Computed values

| crystal | symmetry | case | functional | remark | energy of substitution [eV] |
|---|---|---|---|---|---|
| ScHfRhZn | P4mm | In substituting for Zn, 1 in 8 | PET-OMat-S (machine-learned potential) | - | 0.20 |
| In2NP | Cm | Si substitutional on P (site 3 of 3), on 1 of 9 sublattice sites | r²SCAN-L | doubtful: it includes the strain energy of another functional's geometry | 1.89 |
| ordered Cd0.5Zn0.5Te | P1 | Al substitutional on Zn (site 1 of 3), on 1 of 6 sublattice sites | r²SCAN | doubtful | 1.19 |
| chalcopyrite-type P2SnZn | - | Se substitutional on Sn, on 1 of 10 sublattice sites | OFR2 | doubtful: it includes the strain energy of another functional's geometry | 2.30 |
| Ba2O7Si2Zn | C2/c | H substitutional on O (site 4 of 4), on 1 of 14 sublattice sites | SevenNet-l3i5 (machine-learned potential) | - | 5.13 |
| SiTe2 | - | Al substitutional on Si in a sheet, on 1 of 8 sublattice sites | r²SCAN | - | -0.44 |
| In2GaAsSb2 | I-4m2 | Zn substituting for In, 1 in 10 | r²SCAN+SOC | doubtful: it includes the strain energy of another functional's geometry | 0.50 |
| 2H-AlCuO2 | P63/mmc | Te substitutional on Al, on 1 of 8 sublattice sites | r²SCAN+rVV10 | - | 11.75 |
| Cd2Ge2Sr | I4/mmm | Ga substitutional on Ge, on 1 of 10 sublattice sites | PET-OMAD-S (machine-learned potential) | - | -0.23 |
| AuNi3Sb4Sr2 | C222 | As substitutional on Sb (site 1 of 3), on 1 of 12 sublattice sites | r²SCAN+SOC | - | -0.22 |
| MgSn2 | P-62m | Au substitutional on Mg, on 1 of 12 sublattice sites | SG4 | doubtful | -0.17 |
| Ag2In2Se3Te | C2 | Zn substituting for In, 1 in 8 | HSE | - | 0.89 |
| GaIn5P6 | P1 | S substitutional on P (site 2 of 3), on 1 of 18 sublattice sites | r²SCAN | doubtful | 0.33 |
| Ca5Ge3 | I4/mcm | Al substitutional on Ge (9-fold site), on 1 of 12 sublattice sites | MACE-MPA-0 (machine-learned potential) | - | 1.16 |
| ordered AlAs0.5Sb0.5 | R-3m | Bi substitutional on Sb, on 1 of 13 sublattice sites | PET-MAD-S 1.6 (machine-learned potential) | - | 0.34 |
| C2Nb4Si | Cmcm | Sb substitutional on Si, on 1 of 6 sublattice sites | MACE-MPA-0 (machine-learned potential) | - | 1.46 |
| ordered Mg0.5Cd0.25Zn0.25S | I-42m | Sb substitutional on Cd, on 1 of 5 sublattice sites | r²SCAN+D3(BJ)-ATM | - | 3.26 |
| Bi3Se4 | R-3m | I substitutional on Se (6-fold site), on 1 of 16 sublattice sites | r²SCAN+D3(BJ) | - | 0.95 |
| AgCuSr6 | P-31c | Pt substitutional on Ag, on 1 of 4 sublattice sites | optB88-vdW | doubtful: it includes the strain energy of another functional's geometry | -1.83 |
| GaOY3 | Cmcm | Cd substitutional on Ga, on 1 of 6 sublattice sites | r²SCAN | - | 0.87 |
| C4Hf2SiZr | P3m1 | Al substitutional on Si, on 1 of 4 sublattice sites | r²SCAN+D3(BJ)-ATM | - | 0.34 |
| AgCuSi2Sr | I-4m2 | Pt substitutional on Ag, on 1 of 5 sublattice sites | HSE | - | -1.93 |
| ordered MoS0.5Se1.25Te0.25 | Pm | Nb substitutional on Mo (next to 2 S, 3 Se and 1 Te), on 1 of 16 sublattice sites | rVV10 | - | -0.68 |
| Au3Ba2Si | Pmm2 | Ga substitutional on Au (next to 2 Si), on 1 of 12 sublattice sites | GGA-PBEsol | - | 0.20 |
| L12 Fe3Pt | - | W substitutional on Pt, on 1 of 8 sublattice sites | GGA-PBEsol | - | 0.84 |
| BiLa3Sn4 | I4/mcm | Ga substitutional on Sn, on 1 of 16 sublattice sites | PET-MAD-S 1.6 (machine-learned potential) | - | 0.13 |
| C3NbTa2W | R3m | Ti substitutional on Nb, on 1 of 4 sublattice sites | SCAN+rVV10 | doubtful: it includes the strain energy of another functional's geometry | -0.93 |
| ordered In0.75Ga0.25As0.625Sb0.375 | Pm | Te substitutional on As (site 3 of 5), on 1 of 10 sublattice sites | DFT-LDA | doubtful: it includes the strain energy of another functional's geometry | 0.15 |
| Co2HfSi2 | I4/mmm | Mg substitutional on Co, on 1 of 10 sublattice sites | r²SCAN+rVV10 | - | 2.43 |
| CsCl-type RuSi | Pm-3m | Ti substituting for Si, 1 in 16 | HSE | - | -0.98 |
| B4N3P | Amm2 | Si substitutional on P, on 1 of 8 sublattice sites | DFT-LDA | doubtful: it includes the strain energy of another functional's geometry | 2.58 |
| MoNbW4 | C2/m | Ta substitutional on W (next to 2 Mo, 1 Nb and 5 W), on 1 of 24 sublattice sites | r²SCAN+D3(BJ)-ATM | - | -0.27 |